Relaxed structures from a DFT study of a recoiling F atom in AlF3; α-AlF3 structure, bonded to 2 Al, 176-atom cell at 0 K, 39° from pointing at a bonded neighbour, on a line that passes 0.2 Å from the F atom 4.8 Å ahead

They can include metastable forms, forms that only their symmetry keeps from distorting, and reference structures, such as a clean host or a free molecule. Many lattices were held, and may come from another functional. Learned potentials proposed many of the starting structures, and made any amorphous part.

A supercell after a recoil (44 Al and 132 F atoms), relaxed in r2SCAN:
176
Lattice="-7.2661 9.7886 4.1584 -4.8441 -11.1869 4.1584 2.422 4.1951 12.4751" pbc="T T T"
F -0.971 -1.027 1.009
Al -2.393 -1.339 2.12
F -3.822 -6.592 3.133
F -1.3 -2.392 3.089
F -1.912 0.084 3.122
F -3.814 1.799 3.128
F -1.363 2.548 3.082
F -4.346 4.263 3.127
F -3.777 -1.649 3.175
Al -2.36 1.484 4.144
Al -4.818 5.66 4.156
Al -4.755 -2.707 4.43
F -2.964 -3.215 4.817
F -6.046 -3.988 4.937
F -5.32 -0.979 4.95
F -5.311 -9.769 5.14
F -5.775 -7.257 5.187
F -0.386 -1.322 5.209
F -3.334 0.484 5.236
F -0.908 1.181 5.181
F -7.732 2.925 5.21
F -2.753 2.937 5.151
F -5.797 4.576 5.196
F -8.209 5.391 5.202
F -3.373 5.38 5.208
F -5.257 7.067 5.196
F -2.787 -5.62 5.286
F -5.818 1.347 5.25
Al -4.794 -8.428 6.145
Al -7.253 -4.142 6.189
Al -2.318 -4.106 6.179
F -4.64 -2.742 6.202
Al 0.061 0.085 6.23
Al -4.828 0.152 6.198
Al -2.384 4.3 6.233
Al -7.236 4.301 6.252
F -4.255 -7.079 7.204
F -6.896 -2.741 7.25
F -2 -2.667 7.211
F -9.198 1.502 7.23
F -1.367 3.212 7.231
F -6.124 -5.125 7.3
F -8.644 -4.475 7.289
F -8.687 -0.969 7.284
F -3.792 -0.795 7.328
F -6.239 -0.249 7.26
F -1.36 -0.198 7.29
F 0.508 1.489 7.27
F -4.388 1.551 7.262
F -6.257 3.223 7.307
F -8.666 4.003 7.306
F -3.803 3.991 7.276
F -6.725 5.693 7.263
F -1.902 5.69 7.265
F -3.775 7.386 7.253
F -6.191 8.179 7.301
F -3.677 -4.566 7.364
Al -4.697 -5.729 8.133
Al -7.241 -1.333 8.269
Al -2.395 -1.28 8.277
Al -9.641 2.863 8.304
Al -4.806 2.907 8.322
Al 0.038 2.876 8.311
Al -7.178 7.068 8.331
F -5.775 -6.437 9.339
F -8.22 -2.402 9.34
F -3.438 -2.431 9.307
F -5.776 -1.777 9.305
F -0.985 -1.655 9.33
F -10.65 -1.64 9.345
F -10.628 1.69 9.279
F -0.961 1.796 9.341
F -8.193 2.508 9.323
F -0.426 4.291 9.325
F -3.445 -5.81 9.39
F -7.586 0.037 9.381
F -2.825 0.06 9.428
F -5.764 1.804 9.378
F -3.36 2.573 9.351
F 1.455 2.571 9.364
F -5.23 4.302 9.363
F -8.015 5.924 9.426
F -3.323 5.998 9.365
F -5.705 6.802 9.351
F -5.762 10.188 9.36
Al -9.644 -2.716 10.384
Al -7.203 1.48 10.398
Al -2.38 1.502 10.415
Al -4.769 5.689 10.406
Al -4.722 -2.488 10.516
F -6.175 -3.065 11.34
F -3.806 -7.225 11.434
F -3.836 -3.762 11.357
F -1.425 -3.006 11.411
F -9.16 -1.324 11.422
F -11.075 0.302 11.382
F -8.661 1.159 11.408
F -6.776 2.882 11.441
F -1.902 2.899 11.434
F -8.595 4.634 11.444
F -3.787 4.587 11.43
F 1.034 4.553 11.372
F -1.387 5.365 11.431
F -4.313 7.079 11.448
F -6.22 8.779 11.425
F -3.813 9.556 11.404
F -4.273 -1.173 11.489
F -6.211 0.417 11.469
F -1.408 0.413 11.46
F -3.818 1.26 11.483
F -6.184 5.378 11.462
Al -7.21 -4.111 12.468
Al -2.382 -4.082 12.472
Al -9.637 0.071 12.454
Al 0.03 0.095 12.497
Al -7.188 4.291 12.488
Al -2.368 4.278 12.496
Al -4.789 8.475 12.47
Al -4.789 0.203 12.562
F -3.389 -5.167 13.478
F -5.77 -4.4 13.493
F -7.621 -2.681 13.459
F -2.839 -2.672 13.486
F -5.762 -0.97 13.526
F -0.947 -0.996 13.54
F -8.199 -0.211 13.502
F -10.106 1.5 13.471
F -0.418 1.48 13.531
F -8.238 3.219 13.506
F -3.365 3.206 13.527
F -5.787 3.965 13.549
F -0.944 3.971 13.539
F -7.655 5.682 13.529
F -2.842 5.681 13.521
F -0.946 7.329 13.501
F -5.79 7.404 13.516
F -3.351 8.184 13.509
F -5.265 9.87 13.497
F -3.36 -0.169 13.554
F -5.277 1.533 13.59
Al -4.809 -5.518 14.541
Al -7.229 7.092 14.548
Al -4.818 11.252 14.542
Al -7.211 -1.3 14.552
Al -2.386 -1.269 14.602
Al -9.647 2.883 14.552
Al -4.758 2.914 14.64
Al -2.386 7.072 14.557
F -4.355 -4.14 15.588
F -6.249 -2.414 15.587
F -3.845 -1.68 15.577
F -6.781 0.095 15.588
F -1.989 0.09 15.637
F -8.662 1.801 15.569
F -3.779 1.858 15.644
F -6.236 2.602 15.642
F -9.232 4.306 15.573
F -4.363 4.37 15.589
F -6.263 6.029 15.615
F -3.839 6.816 15.584
F -6.811 8.497 15.583
F -3.819 10.167 15.576
F -6.246 10.956 15.59
F -4.336 12.641 15.571
Al -4.815 -2.745 16.636
Al -7.243 1.493 16.629
Al -4.815 5.734 16.651
F -8.258 0.39 17.634
F -5.883 1.146 17.706
F -7.71 2.893 17.667
F -5.795 4.606 17.667
F -8.226 5.382 17.659
F -5.321 -1.434 17.755
Al -7.239 4.289 18.694
F -8.676 3.959 19.736
Al -9.66 2.828 20.754
